{"compound": "Sc₄CuC₂Sb", "space_group": "P6̄m2", "system": "Pb atom occupying a Sb lattice site, 1 out of 4", "method": "DFT-PBEsol", "remark": "doubtful: this method may have relaxed the cell to another structure than the given one", "substitution energy E_sub [eV]": 0.52}
{"compound": "Hf2AlC MAX phase", "space_group": "P63/mmc", "system": "(11-20) surface, 4.9 Å film", "method": "DFT-r2SCAN", "electronic density of states near the Fermi level (within about 0.2 eV) [states/eV per atom]": 0.747}
{"compound": "Nb4NiPt", "space_group": "P4mm", "method": "DFT-HSE06", "volume per atom [Å³ per atom]": 16.2}
{"compound": "strontium platinum silicide SrPt₃Si₂", "space_group": "P6/mmm", "method": "AM05", "E_form [eV per atom]": -0.88}
{"compound": "B₆P₅Sb", "space_group": "Cm", "system": "neutral Sb on the P site (site 4 of 5), 48-atom simulation cell", "method": "DFT-HSE06", "calculated widest DOS gap near the Fermi level EF [eV]": 1.176, "calculated energy gap between occupied and unoccupied states [eV]": 1.176}
{"compound": "CoPd intermetallic", "space_group": "P3̄m1", "system": "(101̄0)-oriented surface, 9.1 Å slab", "method": "DFT-HSE06", "electronic density of states near the Fermi level (within about 0.2 eV) [states/eV per atom]": 0.357, "spin polarization near the Fermi level [%]": -38.29, "highest spin moment of any atom [μ_B]": 2.279}
{"compound": "hafnium niobium carbide Hf₈NbC₆", "space_group": "C2/m", "method": "HSE03", "calculated band gap [eV]": 0.00}
{"compound": "SnSi₁₀C", "space_group": "Pm", "system": "neutral vacant Si site (site 1 of 10), 48-atom simulation cell", "method": "SOGGA11-X", "remark": "doubtful", "calculated widest DOS gap near the Fermi level EF [eV]": 1.059, "calculated energy gap between occupied and unoccupied states [eV]": 1.059, "total spin magnetic moment of the cell [μ_B]": 2, "highest spin moment of any atom [μ_B]": 0.148}